Simulation summary

With vdW-DF, we obtain for RhCoCu2Al6 (P3m1) (remark: doubtful: it includes the strain energy of another functional's geometry) a heat of formation of -0.4 eV per atom.

Calculations on Cu2 Ti1 (Cmcm) with r2SCAN (remark: doubtful: it includes the strain energy of another functional's geometry) yield a heat of formation of -0.1 eV per atom.

With PET-OMat-S (machine-learned potential), we obtain for ordered Hf0.8Ti0.2N (I4/m) a heat of formation of -1.8 eV per atom.

With HSE06, we obtain for Cu15 In4 (P4/mmm) a heat of formation of 0.0 eV per atom.